Computed values

Task: estimate the r²SCAN with HSE06 band edges result for oxygen on the phosphorus site in AsMgPSi (space group Cc) (in the growth limit that most favours this defect).
Answer: defect formation energy ΔH$_{D}$,q (q = +1, E$_{F}$ = E$_{V}$) 1.20 eV, defect formation energy ΔH$_{D}$,q (q = 0, E$_{F}$ = E$_{V}$) 2.24 eV and defect formation energy ΔH$_{D}$,q (q = -1, E$_{F}$ = E$_{V}$) 3.62 eV

Task: estimate the r²SCAN+rVV10 with HSE06 band edges result for tellurium on the antimony site in Ba$_{4}$Sb$_{4}$Ti (space group P4$_{2}$/nmc).
Answer: (0/+) thermodynamic transition level above the valence band edge 0.82 eV and (0/+) thermodynamic transition level below the conduction band edge 0.26 eV

Task: estimate the r²SCAN with HSE06 band edges result for interstitial P in Ga3AlP4 (space group I-42m).
Answer: emission linewidth at room temperature for electron capture by the +1 charge state 0.45 eV

Task: estimate the r²SCAN+rVV10 with HSE06 band edges result for a missing selenium atom in Ca$_{2}$Se$_{3}$Sr (space group P$\bar{3}$m1) (Wyck. 1b, frac. coords. 0 0 0.5) (remark: further charges may be stable).
Answer: emission linewidth at room temperature for electron capture by the +2 charge state 0.39 eV

Q: What does r²SCAN give for the (101) surface of BaNb$_{7}$O$_{9}$ (space group P4/mmm) (top layer Nb$_{2}$O$_{2}$, then NbO)?
A: The work function is 2.8 eV.

Task: estimate the r²SCAN with HSE06 band edges result for Ge on Zn's site in ilmenite-type ZnGeO3 (space group R-3).
Answer: unpaired-spin count for q = +2 0.00, unpaired-spin count for q = +1 1 and unpaired-spin count for q = 0 0.00

Q: What does HSE give for a pair made of magnesium on the zinc site and a missing gallium atom in GaInO$_{4}$Zn (space group P2/m) (alloy with ordered site occupancy) (remark: shallow levels aren't counted)?
A: The lowest stable q is -3 e.

Q: What does r²SCAN give for the (10$\bar{1}$1) surface of C40 Si$_{2}$Ta (top layer half a plane of Si, then Si)?
A: The out-of-plane displacement of outer silicon atoms (positive away from the slab centre) is -0.17 Å.

Q: What does r²SCAN on a learned potential's paths give for migration of the nitrogen vacancy in AlN$_{8}$Ti$_{7}$ (space group Fm$\bar{3}$m) (path: the easiest)?
A: The diffusion energy barrier is 4.04 eV.

Q: What does HSE give for a random solid solution of Sc$_{0.938}$In$_{0.062}$N (space group Fm$\bar{3}$m)?
A: The calculated SOC-corrected band gap is 1.21 eV, the smallest vertical energy gap at the Brillouin-zone points calculated is 2.34 eV and the calculated bowing parameter b of the energy gap is -3.41 eV.

Q: What does r²SCAN give for the (211) surface of Pu2C3-type C$_{3}$Y$_{2}$ (top layer Y, then Y and C and, on the other side, top layer Y, then C and C)?
A: The mean E$_{surf}$ is 1.31 J m⁻² and the average isotropic surface stress (positive = tensile) is -0.1 N/m.

Task: estimate the r²SCAN result for the (10$\bar{1}$1) surface of AsC$_{2}$GeV$_{4}$ (space group P$\bar{6}$m2) (top layer V, then C and, on the other side, top layer As, then V and C).
Answer: mean E$_{surf}$ 1.94 J m⁻² and average isotropic surface stress (positive = tensile) 3.1 N/m

Q: What does r²SCAN+U give for a random solid solution of Y$_{0.625}$Gd$_{0.375}$TiO$_{3}$ (space group Pnma)?
A: The mean absolute spin magnetic moment within Gd atomic spheres is 6.82 Bohr magnetons and the mean absolute spin magnetic moment within Ti atomic spheres is 0.68 Bohr magnetons.

Q: What does r²SCAN+rVV10 give for the (100) surface of AuNb$_{4}$P$_{2}$S$_{20}$ (space group C2/c) (top layer 3 S, then S)?
A: The work function is 5.2 eV.

Q: What does r²SCAN+rVV10 with HSE06 band edges give for fluorine on the sulfur site in MoSSe (space group P$\bar{3}$m1)?
A: The (0/+) thermodynamic transition level above the valence band edge is 0.58 eV and the (0/+) thermodynamic transition level below the conduction band edge is 0.69 eV.

Task: estimate the r²SCAN with HSE06 band edges result for a missing strontium atom in CaO$_{3}$Sr$_{2}$ (space group P$\bar{3}$m1).
Answer: zero-phonon transition energy for electron capture by the q = -1 defect 3.57 eV, lattice relaxation energy for electron capture by the -1 charge state 1.00 eV, mean energy of the phonons coupled to electron capture by a center of charge -1 44 meV, Huang–Rhys factor S (lower bound, electron capture, q = -1) 22.9, classical NMP barrier (e⁻ capture, initial charge state -1) 1.66 eV and photoluminescence peak energy for radiative recombination of a conduction-band electron with the defect in charge state -1 2.57 eV

Task: estimate the r²SCAN with HSE06 band edges result for the hydrogen interstitial in BiDyNi (space group F$\bar{4}$3m) (in the growth limit that most favours this defect) (remark: further charges may be stable).
Answer: defect formation energy at mid-gap 1.37 eV

Task: estimate the r²SCAN with HSE06 band edges result for potassium on the barium site in Ba$_{2}$O$_{3}$Sr (space group Immm) (remark: further charges may be stable).
Answer: emission linewidth at room temperature for electron capture by the 0 charge state 0.51 eV

Q: What does RPA+ on HSE06's orbitals give for migration of the lanthanum vacancy in hexagonal La$_{2}$O$_{3}$ (3- charge state) (remark: not checked against measurements)?
A: The energy barrier of the shortest elementary jump (3.77 Å) is 2.09 eV.

Q: What does r²SCAN+U give for the (01$\bar{1}$2) surface of Ba$_{3}$MnNb$_{2}$O$_{9}$ (space group P$\bar{3}$m1) (top layer half a plane of O, then BaNbO)?
A: The E$_{surf}$ is 0.9 J m⁻².

Q: What does r²SCAN give for the (001) surface of CrB-type GeY (top layer GeY, then GeY)?
A: The out-of-plane displacement of outer yttrium atoms (positive away from the slab centre) is 0.03 Å and the out-of-plane displacement of outer germanium atoms (positive away from the slab centre) is 0.10 Å.

Q: What does r²SCAN give for a pair made of beryllium on the aluminum site and lithium on the aluminum site in wurtzite AlN?
A: The binding energy of the complex for (Be$_\text{Al}$-Li$_\text{Al}$)[+] from Be$_\text{Al}$[0] + Li$_\text{Al}$[+] (positive means attraction) is 0.20 eV, the binding energy of the complex for (Be$_\text{Al}$-Li$_\text{Al}$)[0] from Be$_\text{Al}$[0] + Li$_\text{Al}$[0] (positive means attraction) is 0.34 eV, the binding energy of the complex for (Be$_\text{Al}$-Li$_\text{Al}$)[-] from Be$_\text{Al}$[-] + Li$_\text{Al}$[0] (positive means attraction) is 0.34 eV, the binding energy of the complex for (Be$_\text{Al}$-Li$_\text{Al}$)[2-] from Be$_\text{Al}$[-] + Li$_\text{Al}$[-] (positive means attraction) is -0.18 eV and the binding energy of the complex for (Be$_\text{Al}$-Li$_\text{Al}$)[3-] from Be$_\text{Al}$[-] + Li$_\text{Al}$[2-] (positive means attraction) is -1.11 eV.

Q: What does HSE give for a pair made of substitutional carbon and a lattice vacancy in diamond cubic Si (space group Fd$\bar{3}$m) (remark: shallow levels aren't counted)?
A: The highest stable charge state is 1 e and the lowest stable q is -2 e.

Q: What does r²SCAN give for CaO$_{12}$Pd$_{3}$V$_{4}$ (space group Im$\bar{3}$)?
A: The total magnetic moment per atom is 0.2 Bohr magnetons per atom.

Q: What does HSE give for the (001) surface of Ag$_{2}$O$_{7}$S$_{2}$ (space group P$\bar{1}$) (top layer half a plane of O, then half a plane of O and S, from the bulk band edges)?
A: The EA is 4.4 eV.

Q: What does r²SCAN+rVV10 give for the (010) surface of Hg$_{2}$MgS$_{3}$ (space group Cmc2$_{1}$) (top layer S, then MgHg$_{2}$S$_{2}$, from the bulk band edges)?
A: The EA is 5.1 eV.

Q: What does r²SCAN give for the (001) surface of Gd$_{2}$O$_{5}$Si (space group C2/c) (top layer Gd, then O, from the bulk band edges)?
A: The ionization energy is 5.6 eV.

Task: estimate the HSE result for Cd on Ga's site next to interstitial Ga in wurtzite GaN (space group P63mc).
Answer: binding energy of the complex for Fermi energy at the valence band edge (positive means attraction) 1.93 eV, binding energy of the complex for Fermi energy at mid-gap (positive means attraction) 2.40 eV, binding energy of the complex for Fermi energy at the conduction band edge (positive means attraction) 0.94 eV and binding energy of the complex for neutral pair from neutral constituents (positive means attraction) 3.67 eV

Q: What does DD-RSH-CAM give for interstitial oxygen in Ba$_{4}$O$_{8}$RhSb (space group Cmmm) (remark: further charges may be stable)?
A: The (2-/0) thermodynamic transition level above the valence band edge is 2.92 eV and the (2-/0) thermodynamic transition level below the conduction band edge is 0.46 eV.

Task: estimate the r²SCAN+rVV10 with HSE06 band edges result for Pm on Ba's site in Ba4SeS3 (space group Cmmm) (site 4g at 0.24 0 0, in the growth that favours it most) (remark: further charges may be stable).
Answer: defect formation energy at mid-gap -0.97 eV

Q: What does r²SCAN+rVV10 give for a random alloy of Mo0.75Ta0.25Se2 (space group P63/mmc)?
A: The ΔE$_{f}$ is -0.8 eV/atom.

Task: estimate the r²SCAN+rVV10 result for GeNb2Te4 (space group P21/c).
Answer: exfoliation energy normalised by in-plane area 20.4 meV/Å^2, layer exfoliation energy (ΔE$_{exf}$) 75 meV per atom and ionisation energy I of the free-standing layer 4.84 eV